First-principles data

* Cs2Cu2TiSe4 in P42/mcm, #132, -3% (001) biaxial strain: PET-MAD-S 1.6 (machine-learned potential) energy relative to the unstrained cell 8.931 meV/atom, mean in-plane stress, positive in tension -1.850 GPa
* K2NiF4-type Sr2SnO4 in I4/mmm, #139, +2% (001) biaxial strain: DFT-PBEsol volume 15.2 Å³ per atom
* 1T-SnSe2, +1.5% axial strain along [1-100] at fixed cross-section: GW (G0W0@PBE) calculated smallest direct gap 1.179 eV; vs expt.: unstrained SnSe2 (CdI2 type (C6), P-3m1): smallest direct gap 1.62 eV (direct transition, optical absorption)
* MnS in P63/mmc, #194, P = 9 GPa: DFT-PBE lattice constant a 3.271 Å, lattice constant c 5.665 Å, density 5.502 g/cm³, mean distance to the nearest neighbour 2.361 Å, shortest distance from Mn to its first shell of neighbours 2.361 Å, longest distance from Mn to its first shell of neighbours 2.361 Å; vs expt.: MnS (cubic) at ambient pressure: density 3.99 g/cm³ (298 K)
* BaCaTi2O6 in P4/mmm: LAK calculated smallest direct gap 2.661 eV
* PtHg2 in Fm-3m: DFT (LDA) density of states within about 0.2 eV of the Fermi level 0.330 states/eV per atom, mean Fermi velocity 10.58 10⁵ m/s
* SrIn2Al2 in Imm2, #44: DFT (LDA) volume 23.9 Å³ per atom
* SrCeO3 in P3m1, #156: DFT-PBEsol hole mass (harmonic mean over directions) 2.970 m_e
* SnSi4C5 in I-4: PBE+D3(BJ) hole mass (harmonic mean over directions) 0.481 m_e
* CaAl2HfO6 in Imm2, #44, -1.2% [100] uniaxial strain: DFT (LDA) electron effective mass 1.12 electron masses
* TaWSe4 in C2/m, #12, +3% biaxial (100) strain at constant perpendicular cell length: PBE+D3(BJ) mean distance to the nearest neighbour 2.572 Å, shortest distance from W to its first shell of neighbours 2.565 Å, longest distance from W to its first shell of neighbours 2.572 Å
* ZnCd3Te4 in P-43m, #215: DFT (LDA) (remark: without LO-TO splitting) highest zone-center phonon 173 cm⁻¹